Computed values

Compound, Case, Theory, Remark, "Ta 4f7/2 BE (vs. E_F, one-point calibration to experiment) [eV]"
"clean, distorted cubic TaN(100) surface", "surface Ta atom (bonded to 5 N, and to N of the adsorbate; 0.5 Å below the adsorbate-free surface's top heavy atom; one of 3 alike) beside intact adsorbed benzotriazole, at a coverage of 0.65/nm²", PBEsol ΔSCF on r²SCAN+rVV10 geometries, "its lab check passed, but had no case like this; the thin slab distorts; the surface is metastable, as it has a lower form; the slab is probably too thin, so it may be 0.4 eV off; its calibration, in a metal, may not carry over", 23.73